Calculated properties

r2SCAN+U+rVV10 run on LiV(PO4)(OH) (P-1) finished: largest atomic moment = 1.56 μB, magnetisation = 0.27 T, lead of parallel spins over the best other order = 1 meV per magnetic atom
hybrid DFT (HSE06) run on cubic spinel CoFe2O4 finished: largest atomic moment = 4.04 μB, magnetisation = 1.09 T, lead of parallel spins over the best other order = -90 meV per magnetic atom [measured: saturation magnetisation 0.493 T (spinel)]